Sn2TiS4Se2 (space group P-3m1), -1.6% (0001) biaxial strain; PBE+D3(BJ); a 3.579 Å; cell parameter along the c axis 17.60 Å; density ρ 4.860 g/cm³; average nearest-neighbor distance ⟨d_NN⟩ 2.550 Å; minimum first-shell distance around Sn 2.561 Å; longest Sn–neighbour distance in the first coordination sphere 2.662 Å
Sn2Ag3Co3 (space group R3m), without spin polarization; DFT-LDA (remark: doubtful: it includes the strain energy of another functional's geometry); total energy with respect to the ferromagnetically initialised solution 33.89 meV per Co atom